Calculations on In4As2NP in Cm, monoclinic (under an applied pressure of 0.5 GPa) with r²SCAN yield a lattice constant a of 15.03 Å, a lattice constant b of 4.080 Å, a lattice constant c of 7.048 Å, a density of 5.668 g/cm³, a mean distance to the nearest neighbour of 2.388 Å and a shortest distance from In to its first shell of neighbours of 2.224 Å.
With r²SCAN, we obtain for VIrPb in F-43m, cubic a lowest optical phonon at the zone centre (negative if imaginary) of 166.4 cm⁻¹, a mean lattice thermal conductivity at 300 K of 4.509 W/(m K) and a mean lattice thermal conductivity at 300 K with a single isotope of each element of 4.513 W/(m K).
Calculations on ScIn2AlN4 in R-3m, rhombohedral with GGA-PBEsol (remark: without LO-TO splitting) yield a highest zone-center phonon of 635 cm-1.
Calculations on Al2B5N6P in R3m (-1.5% biaxial strain in the (0001) plane) with GGA-PBEsol yield a density of states within about 0.4 eV of the Fermi level of 0.054 states/eV per atom, an energy relative to the unstrained cell of 6.743 meV/atom and a mean in-plane stress, positive in tension of -9.403 GPa.
Calculations on InSn in P4/mmm, tetragonal with r2SCAN+SOC yield a density of states within about 0.2 eV of the Fermi level of 0.487 states/eV per atom and a mean Fermi velocity of 11.70 10⁵ m/s.
Calculations on TaNb7AlGaGe2 in P1, triclinic with GGA-PBEsol yield a density of states within about 0.4 eV of the Fermi level of 0.705 states/eV per atom, a shear modulus (Hill average) of 102.2 GPa, a Young's modulus (Hill average) of 259.4 GPa, a highest zone-centre vibration of the computed cell of 402.2 cm⁻¹, an energy of mixing from Ta8AlGaGe2 and Nb8AlGaGe2 in the P422 structure of -0.369 meV/atom and a Poisson's ratio (Hill average) of 0.270.
With HSE, we obtain for Sr3GeO5 in P-43m, cubic a volume of 16.6 Å³/atom.
Calculations on Ba2CuO2F in R-3m, rhombohedral with r²SCAN yield a calculated band gap of 2.54 eV.
With GGA-PBEsol, we obtain for Ga3As2Sb in P6_3mc, hexagonal a formation energy of -0.21 eV/atom.
With PET-OMAD-S+D3(BJ) (machine-learned potential), we obtain for BiSbSTe2 in Cm, monoclinic (+2% strain along [010], no Poisson relaxation) an energy relative to the unstrained cell of 2.713 meV/atom and a uniaxial stress, positive in tension of 1.530 GPa.
With rigid-ion Morse (force field), we obtain for zirconium germanate in Cmmm, orthorhombic (-2.25% strain along [100], no Poisson relaxation) an energy relative to the unstrained cell of 9.560 meV/atom and a uniaxial stress, positive in tension of -12.72 GPa.
Calculations on LiBeP in R-3m, rhombohedral with PET-OMAD-S (machine-learned potential) yield a lowest optical phonon at the zone centre (negative if imaginary) of 128.2 cm⁻¹.
Calculations on Ti2Au2CuZnAl2 in P-4m2, tetragonal with HSE yield a density of states within about 0.2 eV of the Fermi level of 0.378 states/eV per atom.
With rSCAN, we obtain for CaCu4Cd in F-43m, cubic (keeping the CaCu4In lattice) a density of states within about 0.2 eV of the Fermi level of 0.545 states/eV per atom.
Calculations on VNi2Ga in Fm-3m with HSE12s (remark: without LO-TO splitting) yield a highest zone-center phonon of 245 cm-1.
Calculations on SnPtS2Te2 in P2/m, monoclinic (-1.2% [100] uniaxial strain) with DFT-LDA (remark: doubtful: the gap is so narrow that the bands may be crossed or inverted) yield a calculated smallest direct gap of 0.129 eV.
Calculations on K2SeCl4 in I4/mmm, tetragonal with SevenNet-l3i5 (machine-learned potential) (remark: without LO-TO splitting) yield a highest zone-center phonon of 251 cm-1.
With DD-RSH-CAM, we obtain for Ga5AlN6 in Cmmm, orthorhombic a calculated smallest direct gap of 3.232 eV.
With AK13, we obtain for AgCuIn2SeS3 in P1 an electron effective mass of 0.21 m_e.
Calculations on Ba3Hf2O7 in I4/mmm, tetragonal with revPBE0 yield a calculated band gap of 5.96 eV.
Calculations on In3AuBi4 in I-42m, tetragonal with r²SCAN yield a calculated band gap of 0.00 eV.
With GGA-PBEsol, we obtain for Ag3Mg2BiO6 in C2/m a bulk modulus of 109 GPa.
Calculations on ZnGa2SnN4 in I-42m with DFT-LDA yield an electron effective mass of 0.10 m_e.
Calculations on InGa2AlP4 in I-4, tetragonal with r²SCAN yield a bulk modulus of 84 GPa.
With HSE, we obtain for Ni2SnSb in P-6m2, hexagonal a volume of 16.8 Å³/atom.
With HSE06+D3, we obtain for In2Al2SSe3 in Cm, monoclinic a highest zone-centre vibration of the computed cell of 388.7 cm⁻¹.
Calculations on Tl2CdZnF6 in P4/mmm, tetragonal (biaxially strained by +2.4% in the (001) plane) with r2SCAN+SOC yield an energy relative to the unstrained cell of 7.172 meV/atom and a mean in-plane stress, positive in tension of 2.931 GPa.
Calculations on Li4SrAs2 in R-3m, rhombohedral with GGA-PBEsol yield an elastic Debye temperature of 391.8 K.
With HSE, we obtain for ScRhCuSi2 in I-4m2, tetragonal a calculated band gap of 0.00 eV.
With HISS, we obtain for TiIrAl5 in P4/mmm, tetragonal an elastic constant C44 of 72.00 GPa, a Poisson's ratio (Hill average) of 0.261, a longitudinal speed of sound in a polycrystal of 6.508 km/s, a transverse speed of sound in a polycrystal of 3.702 km/s and an elastic Debye temperature of 486.6 K.
Calculations on Ga2CS in I-42d, tetragonal (biaxially strained by -3.6% in the (100) plane) with HSE yield a calculated band gap of 2.23 eV.
With HSE, we obtain for In5As3S3 in Pmm2 a calculated band gap of 1.02 eV.